1. MgLaY (Cmcm): HSE calculated energy band gap 0.00 eV